According to SOGGA, Cu$_8$Si (space group I4/mmm) has a density of states within about 0.2 eV of the Fermi energy of 0.291 states/eV per atom.